DFT results

We ran r²SCAN on ScGaO3 in #15 and found that its rms displacement at 298 K (O, a) is 0.079 Å, its rms displacement at 298 K (O, b) is 0.077 Å and its rms displacement at 298 K (O, c) is 0.072 Å. We ran r2SCAN+U on MgMn2V2O8 in #38 and found that its rms displacement at 298 K (V, a) is 0.087 Å, its rms displacement at 298 K (V, b) is 0.071 Å, its rms displacement at 298 K (V, c) is 0.072 Å, its rms displacement at 298 K (O, a) is 0.101 Å, its rms displacement at 298 K (O, b) is 0.104 Å and its rms displacement at 298 K (O, c) is 0.095 Å. We ran r²SCAN on K2SnO3 in #62 and found that its rms displacement at 298 K (O, a) is 0.114 Å, its rms displacement at 298 K (O, b) is 0.121 Å and its rms displacement at 298 K (O, c) is 0.141 Å. We ran r²SCAN on ZnInRhO4 in #74 and found that its rms displacement at 298 K (Rh, a) is 0.052 Å, its rms displacement at 298 K (Rh, b) is 0.058 Å, its rms displacement at 298 K (Rh, c) is 0.055 Å, its rms displacement at 298 K (O, a) is 0.070 Å, its rms displacement at 298 K (O, b) is 0.074 Å and its rms displacement at 298 K (O, c) is 0.073 Å.